Computed values

crystal, space group, system, method, remark, result
LuFe₄Ge₂ (1 0 0), P4₂/mnm, t_film = 7.0 Å, DFT (PBEsol), -, average distance from each atom to its closest neighbor 2.351 Å; slab thickness d between the centres of the outermost atoms 6.802 Å; smallest interatomic separation 2.238 Å
TaCrGe, -, "(101̄0)-cut slab, film thickness ~12 Å, plane indexed on the ordered lattice, Zr replacing the outermost Ta atoms", DFT (PBEsol), -, average distance from each atom to its closest neighbor 2.493 Å; thickness d from the bottommost to the topmost atom 10.42 Å; substituent–host nearest-neighbor distance in the film 2.670 Å
ordered Sr₂.₅Ca₀.₅Zn₂ (1 0 1), P4/mmm, t_film = 11.3 Å, r2SCAN meta-GGA, -, average distance from each atom to its closest neighbor 3.251 Å; slab thickness d between the centres of the outermost atoms 10.70 Å; smallest interatomic separation 2.563 Å
Pd (0001), R3̄m, t_film = 13.6 Å, r2SCAN meta-GGA, -, average distance from each atom to its closest neighbor 2.749 Å; slab thickness d between the centres of the outermost atoms 11.42 Å; smallest interatomic separation 2.749 Å
Au5Cu, -, "(010) film, about 8 Å thick ({11-20} on the underlying hexagonal axes), with Ag for the outermost Au", DFT (PBEsol), -, average distance from each atom to its closest neighbor 2.656 Å; thickness d from the bottommost to the topmost atom 7.222 Å; substituent–host nearest-neighbor distance in the film 2.659 Å
PdAuNiSn₂ (112̄0), P3m1, t_film = 6.6 Å, r2SCAN meta-GGA, -, average distance from each atom to its closest neighbor 2.626 Å; slab thickness d between the centres of the outermost atoms 4.773 Å; smallest interatomic separation 2.509 Å
Pt₅Al (1 0 0), C2/m, t_film = 5.7 Å, r2SCAN meta-GGA, -, average distance from each atom to its closest neighbor 2.623 Å; slab thickness d between the centres of the outermost atoms 3.516 Å; smallest interatomic separation 2.610 Å
TiMnO₄ (0 0 1), P2/c, t_film = 4.9 Å, HSE06 hybrid DFT, not the ground state, average distance from each atom to its closest neighbor 1.787 Å; slab thickness d between the centres of the outermost atoms 3.932 Å; smallest interatomic separation 1.774 Å
MnFe4Al3, P4/mmm, "(110) surface, 4.0 Å film", DFT (PBEsol), -, average distance from each atom to its closest neighbor 2.445 Å; slab thickness d between the centres of the outermost atoms 3.259 Å; smallest interatomic separation 2.330 Å
Sn₄PtS₁₀, C2/m, "two-dimensional (2D) nanosheet, 2-layer stack", r²SCAN+D3(BJ), -, average distance from each atom to its closest neighbor 2.503 Å; thickness d from the bottommost to the topmost atom 8.898 Å; mean interlayer d-spacing 5.870 Å
ordered Ba₀.₅Sr₀.₅Te (112̄0), R3̄m, t_film = 9.6 Å, HSE06 hybrid DFT, -, average distance from each atom to its closest neighbor 3.276 Å; slab thickness d between the centres of the outermost atoms 7.359 Å; smallest interatomic separation 3.199 Å
rutile-type IrO₂ (1 0 0), -, t_film = 4.5 Å, DFT (PBEsol), -, average distance from each atom to its closest neighbor 1.944 Å; slab thickness d between the centres of the outermost atoms 4.039 Å; smallest interatomic separation 1.941 Å